{"compound": "CH3CH(CH3)NC(CH3)N(ads) → CH3CH(CH3)NCCH3(ads) + N(ads) on Al-terminated θ-phase CuAl2(001)", "method": "harmonic transition-state theory on r2SCAN+rVV10//rev-vdW-DF2", "remark": "the same calculation in rev-vdW-DF2 missed its lab check on barriers", "200 °C forward rate constant, log10(k/s⁻¹)": 0.5, "300 °C forward rate constant, log10(k/s⁻¹)": 2.5, "400 °C forward rate constant, log10(k/s⁻¹)": 4.0, "base-10 logarithm of the per-site reverse rate constant in s⁻¹ at 300 °C and unit coverages": 4.3}
{"compound": "reaction Ti(CH3C(CH3)O)* → Ti* + CH3C(CH3)O* on Si-terminated C49-TiSi2(021) (axes a < c < b)", "method": "harmonic transition-state theory on RPBE//rev-vdW-DF2", "remark": "the saddle has no imaginary mode on a rigid slab", "200 °C forward rate constant, log10(k/s⁻¹)": -1.5, "300 °C forward rate constant, log10(k/s⁻¹)": 0.9, "400 °C forward rate constant, log10(k/s⁻¹)": 2.6}
{"compound": "the reaction C2* → 2 C* on Al-terminated Al3Ta(110)", "method": "harmonic transition-state theory on r2SCAN+rVV10//rev-vdW-DF2", "remark": "the same calculation in rev-vdW-DF2 missed its lab check on barriers; a much lower path may exist", "200 °C forward rate constant, log10(k/s⁻¹)": -12.5, "300 °C forward rate constant, log10(k/s⁻¹)": -8.0, "400 °C forward rate constant, log10(k/s⁻¹)": -4.9, "base-10 logarithm of the per-site reverse rate constant in s⁻¹ at 300 °C and unit coverages": 3.2}
{"compound": "the reaction Al(CH3CH(CH2)CH3)2* + TiCpCl3* → Al(CH3CH(CH2)CH3)2Cl* + TiCpCl2* on Al-terminated γ-TiAl(110)", "method": "harmonic transition-state theory on optB88-vdW//rev-vdW-DF2", "remark": "the same calculation in rev-vdW-DF2 missed its lab check on barriers; only an estimate, as no saddle converged", "lg(kf/s⁻¹) at 200 °C, site-normalised, unit coverages": 6.4, "lg(kf/s⁻¹) at 300 °C, site-normalised, unit coverages": 7.3, "lg(kf/s⁻¹) at 400 °C, site-normalised, unit coverages": 7.9, "base-10 logarithm of the per-site reverse rate constant in s⁻¹ at 300 °C and unit coverages": 0.8}
{"compound": "the reaction NH* + O* → OH* + N* on Al-terminated RuAl(100)", "method": "harmonic transition-state theory on RPBE//rev-vdW-DF2", "remark": "a lower minimum lies just before the saddle", "lg(kf/s⁻¹) at 200 °C, site-normalised, unit coverages": 5.7, "lg(kf/s⁻¹) at 300 °C, site-normalised, unit coverages": 6.9, "lg(kf/s⁻¹) at 400 °C, site-normalised, unit coverages": 7.7}
{"compound": "SiClOCH3(ads) → CH3O(ads) + SiCl(ads) on TaSi2(10-12) with Si termination", "method": "harmonic transition-state theory on optB88-vdW//rev-vdW-DF2", "remark": "the same calculation in rev-vdW-DF2 missed its lab check on barriers", "200 °C forward rate constant, log10(k/s⁻¹)": 12.4, "300 °C forward rate constant, log10(k/s⁻¹)": 12.5, "400 °C forward rate constant, log10(k/s⁻¹)": 12.6, "base-10 logarithm of the per-site reverse rate constant in s⁻¹ at 300 °C and unit coverages": 8.2}
{"compound": "reaction Ru(CH3C(CH2)C(CH2)CH2)(CO)3* → Ru(CO)3* + CH3C(CH2)C(CH2)CH2* on Ru/Si-terminated CsCl-type RuSi(110)", "method": "harmonic transition-state theory on rev-vdW-DF2", "remark": "this method missed its lab check on barriers", "200 °C forward rate constant, log10(k/s⁻¹)": 5.3, "300 °C forward rate constant, log10(k/s⁻¹)": 6.8, "400 °C forward rate constant, log10(k/s⁻¹)": 7.8, "base-10 logarithm of the per-site reverse rate constant in s⁻¹ at 300 °C and unit coverages": 5.5}
{"compound": "Al(CH3)* → Al* + CH3* on Cu(111)", "method": "harmonic transition-state theory on r2SCAN+rVV10//rev-vdW-DF2", "remark": "the same calculation in rev-vdW-DF2 missed its lab check on barriers", "200 °C forward rate constant, log10(k/s⁻¹)": -4.2, "300 °C forward rate constant, log10(k/s⁻¹)": -1.3, "400 °C forward rate constant, log10(k/s⁻¹)": 0.7, "base-10 logarithm of the per-site reverse rate constant in s⁻¹ at 300 °C and unit coverages": 9.2}
{"compound": "surface reaction MoHOF3(ads) + H(ads) → MoOF3(ads) + H2(ads) on Mo(110)", "method": "harmonic transition-state theory on RPBE//rev-vdW-DF2", "remark": "only an estimate, as no saddle converged", "lg(kf/s⁻¹) at 200 °C, site-normalised, unit coverages": 4.5, "lg(kf/s⁻¹) at 300 °C, site-normalised, unit coverages": 6.2, "lg(kf/s⁻¹) at 400 °C, site-normalised, unit coverages": 7.3, "base-10 logarithm of the per-site reverse rate constant in s⁻¹ at 300 °C and unit coverages": 5.7}
{"compound": "reaction Rh(Me-amd)* → Rh(CH3NC(CH2)NCH3)* + H* on Si-terminated MnP-type RhSi(011) (axes b < a < c)", "system": "Me-amd: N,N'-dimethylacetamidinate", "method": "harmonic transition-state theory on optB88-vdW//rev-vdW-DF2", "remark": "the same calculation in rev-vdW-DF2 missed its lab check on barriers", "200 °C forward rate constant, log10(k/s⁻¹)": -1.0, "300 °C forward rate constant, log10(k/s⁻¹)": 1.2, "400 °C forward rate constant, log10(k/s⁻¹)": 2.8, "base-10 logarithm of the per-site reverse rate constant in s⁻¹ at 300 °C and unit coverages": 3.0}
{"compound": "the reaction CH3CHCHC* → CH2CHCHC* + H* on Ru(0001)", "method": "harmonic transition-state theory on RPBE//rev-vdW-DF2", "200 °C forward rate constant, log10(k/s⁻¹)": 8.3, "300 °C forward rate constant, log10(k/s⁻¹)": 9.0, "400 °C forward rate constant, log10(k/s⁻¹)": 9.5, "base-10 logarithm of the per-site reverse rate constant in s⁻¹ at 300 °C and unit coverages": 6.3}
{"compound": "NHN_ad → NH_ad + N_ad on TaN(10-11) (ε phase, N termination)", "method": "harmonic transition-state theory on r2SCAN+rVV10//rev-vdW-DF2", "remark": "the same calculation in rev-vdW-DF2 missed its lab check on barriers", "200 °C forward rate constant, log10(k/s⁻¹)": 4.2, "300 °C forward rate constant, log10(k/s⁻¹)": 5.9, "400 °C forward rate constant, log10(k/s⁻¹)": 7.0, "base-10 logarithm of the per-site reverse rate constant in s⁻¹ at 300 °C and unit coverages": -9.8}